Task: estimate the DFT (r2SCAN) result for Sn5SrTe6 in C2/m.
Answer: orientationally averaged effective hole mass (harmonic average) 0.100 mₑ

Task: estimate the DFT (r2SCAN) result for Ba4S2SeTe in Pmmm.
Answer: orientationally averaged effective hole mass (harmonic average) 0.519 mₑ, maximum zone-centre vibrational frequency of the computational cell 195.5 1/cm and energy of mixing ΔE_mix (reference states: Ba4Se3Te and Ba4S3Te, both in space group Pmmm) 15.59 meV/atom

Task: estimate the DFT-PBEsol result for CdMg2P2 in P3m1.
Answer: orientationally averaged effective hole mass (harmonic average) 0.334 mₑ, G_Hill 28.21 GPa, polycrystalline Young's modulus (Hill) 74.08 GPa, elastic modulus C11 116.4 GPa and elastic modulus C12 57.11 GPa

Task: estimate the DFT-PBEsol result for CsInO4RbTl in P2/m (remark: doubtful).
Answer: orientationally averaged effective hole mass (harmonic average) 1.191 mₑ